orthorhombic ZrGe2 (zirconium digermanide) (No. 63), (021) surface
functional: r²SCAN+rVV10
electron work function: 4.72 eV

(10-11) hexagonal Hf3Nb2Ga3 surface (No. 193)
functional: r2SCAN
electron work function: 3.73 eV